Computed values

DFT-r2SCAN predicts that Ag4AuO4 (space group I4/m) has a shortest Au–O distance of 2.02 Å and a shortest Ag–O distance of 2.23 Å.